DFT results

Crystal & Symmetry & Method & Result \\
\hline
In2S2Se & P-3m1, trigonal & r²SCAN+rVV10 & me* (∥ ab) 0.23 m_0; electron mass parallel to the c-axis 0.38 m_0 \\
MgMnRbTe3 & P2_1/m, monoclinic & r²SCAN+rVV10 & b-axis electron effective mass 0.45 m_0; electron mass parallel to the a-axis 2.7 m_0; electron effective mass perpendicular to the ab plane 16 m_0 \\